Q: What does LDA give for triclinic Ba2Ga2Al2Se5S3 (P1) (remark: doubtful)?
A: The directionally averaged hole effective mass (harmonic mean) is 0.633 m_e.